With r2SCAN+rVV10, we obtain for a vacuum-separated Hf₀.₅Zr₀.₅O₂ (101) slab containing 8 cation planes and constructed from the non-centrosymmetric orthorhombic structure (space group Pca2_1) (polar axis c, Hf and Zr in alternate planes, with 1 × (O replaced by N on the positive face and O replaced by F on the negative face) per 37 Å² cell) (remark: not checked against measurements) an effective coordination number in cation layer 7 (counted from the polarization's positive face) of 6.6 and an effective coordination number in cation layer 8 (counted from the polarization's positive face) of 5.2.

With r2SCAN+rVV10, we obtain for a vacuum-separated HfO₂ (111) slab containing 8 cation planes and constructed from the non-centrosymmetric orthorhombic structure (space group Pca2_1) (polar axis c, with 4 × (O replaced by 2 F) on each face per 45 Å² cell) (remark: not checked against measurements) an effective coordination number in cation layer 7 (counted from the polarization's positive face) of 6.8 and an effective coordination number in cation layer 8 (counted from the polarization's positive face) of 6.3.

Calculations on a free-standing (101) film of 12 cation layers cut from polar orthorhombic (Pca21) ZrO2 (polar axis c, with 1 × (OH⁻ added on the positive face and H⁺ added on the negative face) per 37 Å² cell) with r2SCAN+rVV10 (remark: not checked against measurements) yield an effective coordination number in cation layer 7 (counted from the polarization's positive face) of 6.8, an effective coordination number in cation layer 8 (counted from the polarization's positive face) of 6.8, an effective coordination number in cation layer 9 (counted from the polarization's positive face) of 6.7, an effective coordination number in cation layer 10 (counted from the polarization's positive face) of 6.8, an effective coordination number in cation layer 11 (counted from the polarization's positive face) of 6.4 and an effective coordination number in cation layer 12 (counted from the polarization's positive face) of 5.0.